Simulation summary

r2SCAN+rVV10 shifted to the HSE06 gap gives rhombohedral As1 Ce1 P1 Sr1 (space group R3m) a calculated onset–gap separation (E_onset − E_gap) of 0.43 eV, a photon energy at which the direct absorption coefficient reaches 10 μm⁻¹ of 1.68 eV, a direct-transition absorption coefficient α(589 nm) of 43 per μm and an ideal PCE at 0.5 μm absorber thickness (direct transitions only) of 21.0 %.